First-principles data

Crystal	System	Functional	Remark	Effective Hubbard correlation energy U of the defect [eV]
substitutional nitrogen impurity (N_O) in low-density (5.24 g cm⁻³) amorphous InGaZnO4	mean over 6 sites with 2 Ga + 1 Zn around the replaced O	HSE06 hybrid DFT	a learned potential made the glass; not checked against measurements, and a related check on crystals missed; a single hole may be bound too weakly	0.79